Task: estimate the HSE result for a Si dangling bond (backed by three O) with B in place of the Si near the interface of SiO2 on Si0.75Ge0.25(001) strained to Si (3.6 Å into the a-SiO2 from interface 2) (remark: one site in one model; shallow levels aren't counted).
Answer: thermodynamically stable charge state for all Fermi levels in the Si0.75Ge0.25 gap 0.00 e